## Bi2SeTe2 (R3m), sheet, 1 layer
optB88-vdW results
cleavage energy Ecl: 0.4 J/m²

## Hf2PbBaO6 (I4mm)
DFT-LDA results
mass density: 9.560 g/cc
nearest-neighbor distance averaged over all atoms: 2.162 angstrom
lattice parameter along the a axis: 5.796 angstrom
c: 8.248 angstrom
mean Hf–neighbor distance (6 nearest neighbors): 2.058 angstrom